formula & space group & case & theory & remark & result \\
\hline
AuPbSeF & P4/nmm, no. 129 & - & r²SCAN & - & hole mass (harmonic mean over directions) 0.468 m_e; shear modulus (Hill average) 23.31 GPa; Young's modulus (Hill average) 63.02 GPa; elastic constant C11 112.8 GPa; elastic constant C12 59.29 GPa \\
orthorhombic perovskite PbZrO$_{3}$ & Pbam, no. 55 & - & r²SCAN & doubtful & hole mass (harmonic mean over directions) 0.721 m_e \\
Cu$_{8}$SiGe$_{3}$S$_{12}$ & P1, no. 1 & - & r²SCAN & - & hole mass (harmonic mean over directions) 0.538 m_e \\
rhombohedral Hf$_{2}$SrBaO$_{6}$ & R3m & - & LDA & doubtful & hole mass (harmonic mean over directions) 1.213 m_e \\
Rb$_{2}$CuBrCl$_{2}$I & Amm2, no. 38 & - & r²SCAN & not the ground state; doubtful & hole mass (harmonic mean over directions) 3.396 m_e \\
KBeP & P6$_{3}$/mmc, no. 194 & - & GGA-PBEsol & - & hole mass (harmonic mean over directions) 0.408 m_e \\
NaLiGeTeO$_{6}$ & R3, no. 146 & (0001) biaxial strain, ε = -2% & GGA-PBEsol & doubtful & hole mass (harmonic mean over directions) 5.048 m_e \\
Sr$_{3}$Ge$_{2}$O$_{7}$ & I4/mmm, no. 139 & uniaxial strain ε = -3% along [110] & GGA-PBEsol & - & hole mass (harmonic mean over directions) 1.066 m_e; energy relative to the unstrained cell 9.480 meV/atom; uniaxial stress, positive in tension -8.302 GPa \\
Fr2NiF6 & Fm-3m & - & r²SCAN & - & hole mass (harmonic mean over directions) 2.854 m_e \\
CaGaAsO & P63mc & - & LDA & - & hole mass (harmonic mean over directions) 0.194 m_e \\
Sc$_{5}$GaN$_{6}$ & C2/m, no. 12 & - & GGA-PBEsol & - & hole mass (harmonic mean over directions) 0.391 m_e \\
CsGeO$_{6}$Cl & P312, no. 149 & - & LDA & doubtful & hole mass (harmonic mean over directions) 4.614 m_e \\
Li$_{10}$SiP$_{2}$Se$_{12}$ & P4$_{2}$mc, no. 105 & uniaxial strain ε = -0.5% along [100] & HSE & doubtful & hole mass (harmonic mean over directions) 2.859 m_e \\
BeCdHgS$_{3}$ & P3m1, no. 156 & - & LDA & - & hole mass (harmonic mean over directions) 0.316 m_e \\
RbKZnS & F-43m & - & MS-B86bl & - & hole mass (harmonic mean over directions) 0.844 m_e \\
CdGeSe$_4$Sr & Ama2, #40 & - & GLLB-SC & - & hole mass (harmonic mean over directions) 0.756 m_e \\
YBiIn2O6 & P-6m2 & - & GGA-PBEsol & - & hole mass (harmonic mean over directions) 1.822 m_e \\
HfSn$_{4}$S$_{8}$Se$_{2}$ & P3m1, no. 156 & - & r²SCAN+rVV10 & - & hole mass (harmonic mean over directions) 0.337 m_e \\
GaAl4P4As & I-4 & - & GGA-PBEsol & - & hole mass (harmonic mean over directions) 0.297 m_e; shear modulus (Hill average) 45.63 GPa; Young's modulus (Hill average) 115.8 GPa; elastic constant C11 134.8 GPa; elastic constant C12 52.52 GPa \\
LiLuS2 & R-3m & -1.5% biaxial strain in the (0001) plane & TM & - & hole mass (harmonic mean over directions) 0.540 m_e; energy relative to the unstrained cell 4.973 meV/atom; mean in-plane stress, positive in tension -2.730 GPa \\
Sn$_{3}$Pt$_{2}$S$_{7}$Se$_{3}$ & P3m1, no. 156 & - & v2-sregTM & - & hole mass (harmonic mean over directions) 2.138 m_e \\
Rb$_{2}$GeClBr$_{3}$ & Immm, no. 71 & - & WC & - & hole mass (harmonic mean over directions) 0.162 m_e \\
ZrW$_{2}$O$_{8}$ & P-3m1, no. 164 & - & LDA+U & doubtful & hole mass (harmonic mean over directions) 4.133 m_e \\
ZnAg$_{2}$Mn$_{2}$O$_{6}$ & R-3, no. 148 & - & GGA-PBEsol & - & hole mass (harmonic mean over directions) 1.685 m_e; largest spin moment on one atom 2.762 μB \\